LDA predicts that Mn₂CdO₃ in C2/m, No. 12 (spins ferromagnetic) (remark: doubtful: it includes the strain energy of another functional's geometry) has a formation energy from the elements of -1.3 eV per atom.
PBEsol gives MoAg in Cmmm (+1.5% uniaxial strain along [100]) a volume per atom of 16 Å³ per atom.
LDA gives Ni₂Co₃Mn₃ in P4mm, No. 99 (remark: doubtful: it includes the strain energy of another functional's geometry) a formation energy from the elements of 0.0 eV per atom.
MACE-MPA-0 (machine-learned potential) predicts that Mn₂SSe in R-3m, No. 166 (+1.2% biaxial strain in the (11-20) plane) (remark: not the ground state) has an elastic strain energy of 1.702 meV/atom and a mean in-plane stress σ∥ (positive = tensile) of 1.210 GPa.
rev-vdW-DF2 gives a sheet of MoS₂ an electron affinity of 4.2 eV.
PBE gives SnInAu₄ in C2, No. 5 (remark: doubtful: this method may have relaxed the cell to another structure than the given one) a formation energy from the elements of -0.1 eV per atom.
PBEsol gives ZrTi3V2N6 in Pmm2 (-1.6% biaxial strain in the (001) plane) a longest N–neighbour distance in the first coordination sphere of 2.216 Å and an out-of-plane strain ε⊥ for the (001) orientation of 1.262 %.
PBEsol predicts that wurtzite MgTe in P6₃mc, No. 186 (+1.2% biaxial strain in the (0001) plane) has an a-axis lattice constant of 4.617 Å, a lattice constant c of 7.330 Å, a mass per unit volume of 3.728 g/cc, an average nearest-neighbor distance of 2.798 Å, a d_min(Mg–first shell) of 2.798 Å and a longest Mg–neighbour distance in the first coordination sphere of 2.803 Å. Experiment gives unstrained MgTe (wurtzite, P63mc) a = 4.529 Å and a density of 3.85 g/cm³.
r2SCAN predicts that LuAu in Pm-3m (on the lattice of MgAu) has a mean density of states in a window of roughly ±0.2 eV centred on EF of 0.436 states/eV per atom and an average vF of 7.925 10⁵ m/s.
PBE gives NiPtSi₂ in Pmn2₁, No. 31 (-3% biaxial strain in the (001) plane) a volume per atom of 13 Å³ per atom.
PBE predicts that ZnMgNF in P-6m2, No. 187 (remark: without LO-TO splitting) has a top zone-centre optical mode of 412 cm-1.
PBEsol gives AgZn5AlSn in R3m a formation energy from the elements of 0.1 eV per atom.